compound & symmetry & case & method & result \\
\hline
Rb3NbSe2Te2 & Fmm2 & - & r2SCAN+rVV10+SOC & direction-averaged hole mass m$_{h}$ (harmonic mean) 1.019 m_e \\
CrCo$_{4}$Ga$_{3}$ & P4/mmm & pressurized to 8 GPa & PBEsol & D(E) averaged from about 0.2 eV below to about 0.2 eV above E$_{F}$ 0.653 states/eV per atom; DOS spin polarization near E$_{F}$ 62.62 %; maximum site-projected spin moment 1.465 μB; E$_{MCA}$ (positive: easy axis, negative: easy plane) 0.035 meV atom⁻¹; magnetocrystalline anisotropy energy density (positive for an easy axis) 0.506 MJ/m³; orbital part of the moment on the most strongly magnetic element 0.003 μB \\